alpha-aluminium oxide, Al-site Zn next to O-site F, charge +1, spin 1/2, about C1 symmetry, nucleus: Al with 6 O at 1.83 to 1.99 Å, 1.91 Å from the atom with the most spin by hybrid DFT (HSE06) (remark: the isotropic part lacks core polarization) => isotropic ²⁷Al HFCC -21.4 MHz, axial part b of the aluminum-27 hyperfine interaction (A∥ = A_iso + 2b) 0.93 MHz
wurtzite AlN in P63mc, Li on Al's site next to Ti on Al's site, charge +1, spin 1, about C1 symmetry, nucleus: Al with 4 N at 1.87 to 1.90 Å, 3.18 Å from the atom with the most spin by DD-PBE0 on HSE06 geometries (remark: the ground state is unsure; the isotropic part lacks core polarization) => isotropic ²⁷Al HFCC -13.4 MHz, axial part b of the aluminum-27 hyperfine interaction (A∥ = A_iso + 2b) 0.54 MHz